Task: estimate the r2SCAN+rVV10 result for the reaction In-O + HBr → In-Br + H-O of one molecule with one In-O bond in amorphous-phase InGaZnO4 (reaction at one typical 2.19 Å bond, where the attacked In has 6 O ligands and the departing O binds 4 In at 108°, 112° and 139° to that bond) (remark: this method missed its lab check on reaction energies; a learned potential made the glass; other bonds change too; the search is unsure in glasses with a metal; the molecule falls apart with no barrier; the attacked bond doesn't fully break).
Answer: Gibbs free energy of reaction at 25 °C with each gas at 1 bar 2.55 eV, Gibbs free energy of reaction at 400 °C with each gas at 1 bar 3.16 eV and Gibbs free energy of reaction at 900 °C with each gas at 1 bar 3.96 eV

Q: What does rev-vdW-DF2 give for a single Sb_Ru defect in the first atomic layer of Al/Ru-terminated RuAl(110)?
A: The h_Sb above the clean-surface top atomic plane is 0.60 Å, the displacement Δr of Sb from its nominal lattice site is 0.62 Å, the distance between Sb and the closest Al atom is 2.81 Å, the distance between Sb and the closest Ru atom is 2.91 Å, the QTAIM charge of Sb is -0.56 e and the maximum host-atom displacement Δr_max is 0.21 Å.

Task: estimate the rev-vdW-DF2 result for SiH adsorbed on Co/Si-terminated CoSi2(110).
Answer: shortest interfacial Si–Co bond, adsorbate Si to surface Co 2.57 Å, shortest Si(adsorbate)–Si(surface) bond length 2.60 Å and d_Si–H of the adsorbed species 1.50 Å

Task: estimate the r2SCAN molecular dynamics result for the recoil ejection of F from the surface of amorphous Al2O3 bearing F, in a rearranged configuration (F bonded to 2 Al atoms of the slab and 1.58 Å lower than the highest atom, initial velocity along the outward normal, 1.11 nm² supercell, T = 0 K) (remark: not checked against measurements; a learned potential made the glass).
Answer: estimated outward kinetic energy of the ejected F atom after a recoil of 9.44 eV 0.41 eV and estimated outward kinetic energy of the ejected F atom after a recoil of 11.03 eV 2.24 eV